First-principles data

HSE06 with spin-orbit coupling where it matters, averaged at 300 K, over all directions gives Cu2BaS2 in Pnma a direction-averaged hole mass from HSE06 of 0.70 m_e.
DFT-r2SCAN gives the (101) surface of chalcopyrite CuGaS2 in I-42d a surface formation energy of 0.59 J m⁻².
DFT-r2SCAN predicts that W8TaSn7O32 in P1 has a maximum magnetic moment on an individual atom of 0.13 Bohr magnetons, a magnetic polarization J of 0.01 T, an abs(P(EF)) of 34 % and a FM stabilisation energy against the most favourable competing order of 14 meV per magnetic atom.
DFT-r2SCAN predicts that VTi15O24 in P1 has a shear modulus μ of 96 GPa and a Young modulus of 254 GPa.
r2SCAN+rVV10 gives the (110) facet of PtMgLiSb in F-43m a workfunction of 2.61 eV.
DFT-r2SCAN predicts that Zr2Zn3Al in R-3m has a magnetization M of 0.00 μB/atom.
DFT-r2SCAN predicts that AlB2-type titanium diboride in P6/mmm has a heat of formation of -1.11 eV atom⁻¹. When it is measured, the formation enthalpy is -324.1 kJ/mol (hexagonal).
DFT-r2SCAN gives FeLaNaH6 in F-43m a heat of formation of -0.50 eV atom⁻¹.
DFT-r2SCAN predicts that neutral V_Dy in InPt2Dy in P6_3/mmc (remark: 4f moments left out) has a ΔM_tot per vacancy of 0.00 Bohr magnetons.
G0W0 with spin-orbit coupling predicts that Nb2MoO8 in P1 has a computed bandgap energy of 3.62 eV.
DFT-r2SCAN gives GaAuTi6 in Pm-3 a shear modulus μ of 74 GPa and a Young modulus of 188 GPa.
DFT-r2SCAN gives HfLi2N2 in P-3m1 a heat of formation of -1.36 eV atom⁻¹.
DFT-r2SCAN gives Al2Zn15Ca2 in R-3m a computed bandgap energy of 0.00 eV.
derived from HSE06, and from the study of doping limits (r2SCAN, against HSE06's band edges) gives GaMgAgTe3 in Cm a width of the Fermi-level window between the doping limits of 0.80 eV.
r2SCAN+rVV10 gives WPb2O5 in C2/m a heat of formation of -1.89 eV atom⁻¹.
DFT-r2SCAN gives the (331) surface of YHf3Ir2 in Fd-3m a surface formation energy of 1.63 J m⁻².